{"formula": "the gas-phase ion-pair formation e⁻ + Zr(OMe)4(CO) → Zr(OMe)3(CO)⁺ + OCH3⁻ + e⁻", "xc": "r2SCAN-D4//ωB97X-D3(BJ)", "remark": "not checked against measurements", "thermodynamic threshold energy at 0 K [eV]": 8.23}
{"formula": "dissociative electron attachment to gas-phase (COF)2 yielding O⁻ and CFCFO", "case": "parent molecule: oxalyl fluoride", "xc": "PBE0-D3(BJ)//ωB97X-D3(BJ)", "remark": "not checked against measurements; a ground state's spin is unsure", "thermodynamic threshold energy at 0 K [eV]": 6.41}
{"formula": "gas-phase dissociative ionization e⁻ + In(acac)3 → In(acac)2 + acac⁺ (rearranged) + 2 e⁻", "case": "acac: acetylacetonato", "xc": "ωB97M-V//ωB97X-D3(BJ)", "remark": "not checked against measurements", "thermodynamic threshold energy at 0 K [eV]": 12.15}
{"formula": "the gas-phase dissociative electron attachment e⁻ + TiF2(NMe2) → TiF2 + NMe2⁻", "xc": "B2GP-PLYP-D3(BJ)//ωB97X-D3(BJ)", "remark": "not checked against measurements", "thermodynamic threshold energy at 0 K [eV]": 3.25}
{"formula": "CFBr2 + H⁺ + 2e⁻ channel in the electron ionization of gas-phase CHFBr2", "xc": "B2GP-PLYP-D3(BJ)//ωB97X-D3(BJ)", "remark": "this method's mean absolute error is over its lab check's limit", "thermodynamic threshold energy at 0 K [eV]": 17.59}
{"formula": "dissociative electron attachment to gas-phase NbF2 yielding F⁻ and NbF", "xc": "PBE0-D3(BJ)//ωB97X-D3(BJ)", "remark": "not checked against measurements", "thermodynamic threshold energy at 0 K [eV]": 3.23}
{"formula": "F-loss channel forming GeBr2⁻ in DEA to gaseous GeFBr2", "xc": "r2SCAN-D4//ωB97X-D3(BJ)", "remark": "not checked against measurements", "thermodynamic threshold energy at 0 K [eV]": 1.74}
{"formula": "the gas-phase dissociative ionization e⁻ + RuO → Ru⁺ + O + 2 e⁻", "xc": "PBE0-D3(BJ)//ωB97X-D3(BJ)", "remark": "not checked against measurements; includes a large, rough spin-orbit shift; an atom's spin-orbit lowering may be too small", "thermodynamic threshold energy at 0 K [eV]": 11.98}